Computed values

ordered TaPTe0.75Se0.25 (C2) | vdW-DF-C09 (remark: doubtful: it includes the strain energy of another functional's geometry) | energy of mixing from TaPSe and TaPTe in the Immm structure: 16.03 meV/atom